Calculated properties

Within LDA, gallium phosphide is found to have a ΔHf of -0.42 eV/atom. Experimentally, it has a formation enthalpy of -102 kJ/mol (cubic).
CdHg2Zn3O6 (Cm) was studied in PBE+D3, where its V/N equals 14.7 Å³/atom.
cubic perovskite PZO (at 6 GPa) was studied in LDA, where its calculated band gap equals 2.37 eV.
Li3V3S5Se (Cm) (-0.75% biaxial strain in the (001) plane) was studied in PET-OMAD-S (machine-learned potential), where its E(ε) − E(0) equals 0.789 meV/atom and its average in-plane stress (tensile positive) equals -1.180 GPa.
fluorite-type SrCl2 (Fm-3m) was studied in r2SCAN, where its VRH Poisson's ratio equals 0.321, its polycrystalline longitudinal elastic wave velocity vl equals 4.355 km/s, its speed of sound (shear waves, polycrystal) equals 2.235 km/s and its Debye temperature from elastic constants equals 243.9 K. Experiment gives it a Poisson's ratio of 0.327 (fluorite, single crystal, 298 K, isotropic Hill average from single-crystal elastic constants, Brillouin scattering), a longitudinal speed of sound of 4.307 km/s (fluorite, 300 K, Hill average from single-crystal constants, resonance), a transverse speed of sound of 2.116 km/s (fluorite) and a Debye temperature of 236.7 K (fluorite, 298 K, from elastic constants, from Hill average velocities, Brillouin scattering elastic constants).
Within HSE06, a two-dimensional crystal of iron(II) telluride is found to have a net spin moment of 1.43 μB per atom.
LaPtGe (I41md) was studied in PBE, where its ΔHf equals -1.09 eV/atom.
LuYAl2O6 (Fm-3m) was studied in MACE-MPA-0 (machine-learned potential), where its bulk modulus equals 197 GPa.